First-principles data

r2SCAN gives a neutral Zr vacancy defect (14-fold site) in Zr3ZnN [Cmcm] (30-atom cell) a maximum host-atom displacement of 0.188 Å.

PBEsol gives a neutral Sn interstitial in BaVSnF6 [P1] (27-atom cell) a maximum host-atom displacement of 1.119 Å.

r2SCAN gives neutral interstitial C in La9In3N2 [P-3m1] (28-atom cell) a maximum host-atom displacement of 0.145 Å.

r2SCAN gives a neutral Sc interstitial in ScAsTe [P4/nmm] (24-atom cell) a maximum host-atom displacement of 0.318 Å.

PBEsol gives a neutral Mo interstitial in AcMoGeO6 [P312] (27-atom cell) a maximum host-atom displacement of 0.257 Å.

r2SCAN gives neutral interstitial O in RuRh4 [C2/m] (30-atom cell) a maximum host-atom displacement of 0.290 Å.

r2SCAN predicts that a neutral C interstitial in Sc8C3O [R-3m] (48-atom cell) has a maximum host-atom displacement of 0.100 Å.

r2SCAN predicts that neutral W on the Ti site (next to 8 Ti and 6 W) in Ti3W5 [C2/m] (24-atom cell) has a maximum host-atom displacement of 0.050 Å.

r2SCAN gives neutral interstitial Cu in BeCdZn2S4 [R3m] (32-atom cell) a maximum host-atom displacement of 0.217 Å.

r2SCAN gives a neutral N vacancy defect in CaInN [P4/nmm] (24-atom cell) a maximum host-atom displacement of 0.251 Å.

r2SCAN predicts that a neutral Li interstitial in Pb7SSe4Te2 [C2/m] (42-atom cell) has a maximum host-atom displacement of 0.355 Å.

r2SCAN gives neutral interstitial C in Ni2Cu13 [P-1] (30-atom cell) a maximum host-atom displacement of 0.129 Å.

r2SCAN predicts that a neutral Sr interstitial in Sr2Au [Pnnm] (24-atom cell) has a maximum host-atom displacement of 1.030 Å.

r2SCAN gives a neutral Bi vacancy defect (4-fold site) in Bi2OS2 [Cmc21] (30-atom cell) a maximum host-atom displacement of 1.498 Å.

r2SCAN predicts that a neutral Ga-on-Mg antisite in Mg6Ga5N [R-3c] (24-atom cell) has a maximum host-atom displacement of 0.154 Å.

r2SCAN gives a neutral P interstitial in CaGeP2O8 [C2/c] (48-atom cell) a maximum host-atom displacement of 1.696 Å.

r2SCAN predicts that a neutral Ne interstitial in IrZnIn2 [P63/mmc] (32-atom cell) has a maximum host-atom displacement of 0.288 Å.

r2SCAN predicts that neutral interstitial N in V2Pd [P4/nmm] (24-atom cell) has a maximum host-atom displacement of 0.325 Å.

r2SCAN gives a neutral Mg interstitial in MgCu6Si2 [P4/mmm] (36-atom cell) a maximum host-atom displacement of 2.207 Å.

r2SCAN gives neutral interstitial N in Y3SeS2 [P-3m1] (24-atom cell) a maximum host-atom displacement of 0.324 Å.

r2SCAN+rVV10 gives a neutral Mn interstitial in MnAt2 [C2/m] (36-atom cell) a maximum host-atom displacement of 0.269 Å.

r2SCAN predicts that neutral interstitial Ne in CuMnSnSe4 [Imma] (28-atom cell) has a maximum host-atom displacement of 0.244 Å.

PBEsol gives a neutral Pd interstitial in UPdSb2 [P4/nmm] (32-atom cell) a maximum host-atom displacement of 0.567 Å.

r2SCAN gives neutral interstitial C in Hf12ZrAl3 [P4/mmm] (32-atom cell) a maximum host-atom displacement of 0.109 Å.

r2SCAN predicts that neutral interstitial O in TiTa5C3 [R3] (36-atom cell) has a maximum host-atom displacement of 0.112 Å.

r2SCAN predicts that neutral interstitial P in TaAs2 [C2/m] (36-atom cell) has a maximum host-atom displacement of 0.278 Å.

r2SCAN gives neutral interstitial O in Ir4Rh5 [I4/mmm] (27-atom cell) a maximum host-atom displacement of 0.152 Å.

r2SCAN predicts that a neutral Cu interstitial in Hg2GeSe4 [I-4] (35-atom cell) has a maximum host-atom displacement of 0.191 Å.

r2SCAN predicts that a neutral Ba interstitial in BaTl2Cr2O8 [R-3m] (26-atom cell) has a maximum host-atom displacement of 0.724 Å.

PBEsol gives neutral interstitial Ar in La2Ir4CoAs3 [P-4m2] (30-atom cell) a maximum host-atom displacement of 1.168 Å.

r2SCAN gives a neutral Se interstitial in ordered PbS0.625Se0.375 [P-1] (32-atom cell) a maximum host-atom displacement of 1.137 Å.

PBEsol gives a neutral Al vacancy defect in Mn3AlB4 [Pmmm] (32-atom cell) a maximum host-atom displacement of 0.085 Å.